Formula & Symmetry & System & Method & Remark & Relaxed ΔW_sep per Mn atom (bulk-to-surface E_seg, negative if embrittling) [eV] & Relative change in relaxed W_sep vs. the pure crystal [%] \\
\hline
Cu & Fm-3m & cleavage through a sheet of Mn on Cu sites in the (111) plane, 18.09 Mn per nm² or 1 per primitive cell of the plane, neutral cell, cut between atomic planes 2.06 Å apart & PBEsol on rescaled r2SCAN geometries & the same calculation in r2SCAN missed its lab check & 0.30 & 26.9 \\